At the r2SCAN on HSE06 geometries level, the Ca(Al)–Ge(Al) complex in wurtzite aluminium nitride (space group P63mc) (charge -1, spin 1/2, about C1 symmetry, nucleus: N with 3 Al at 1.87 to 1.89 Å and 1 Ge at 2.01 Å, 2.01 Å from the atom with the most spin) (remark: this charge is never the stable one; in a test radical the isotropic part was over 25% off the all-electron value) shows a ¹⁴N Fermi contact hyperfine constant of 68.8 MHz and a dipolar hyperfine coupling T of ¹⁴N (A∥ = A_iso + 2T) of 5.22 MHz.
According to HSE, the O(N)–Va(B) complex in h-boron nitride (space group P63/mmc) (at the measured lattice, charge -1, spin 1/2, about C2v symmetry, nucleus: N with 2 B at 1.39 to 1.40 Å, with the most spin, mean of 2 alike) has a ¹⁴N Fermi contact hyperfine constant of 101 MHz, a dipolar hyperfine coupling T of ¹⁴N (A∥ = A_iso + 2T) of 22.1 MHz, a ¹⁴N NQCC of -0.80 MHz, an EFG asymmetry parameter η of 0.79, a net unpaired spin inside the atomic Voronoi polyhedron of 0.446 electrons and a net s-electron spin within the atom's projector augmented-wave sphere of 0.040 electrons.
At the PBEsol on HSE06 geometries level, Ir(Ga) in wurtzite gallium mononitride (space group P63mc) (charge -1, spin 3/2, about C3v symmetry, nucleus: N with 3 Ga at 1.90 to 1.91 Å and 1 Ir at 2.14 Å, 2.14 Å from the atom with the most spin, mean of 3 alike) shows a ¹⁴N Fermi contact hyperfine constant of 6.82 MHz, a dipolar hyperfine coupling T of ¹⁴N (A∥ = A_iso + 2T) of 1.54 MHz, a ¹⁴N NQCC of 0.00 MHz and a net unpaired spin inside the atomic Voronoi polyhedron of 0.190 electrons.